{"formula": "TaTi", "sg": "Cmmm", "xc": "PBE", "V/N [A^3/atom]": 17.7}
{"formula": "Ga7InP5As3", "sg": "Cm", "case": "-1% uniaxial strain along [010]", "xc": "PBE", "V/N [A^3/atom]": 22.4}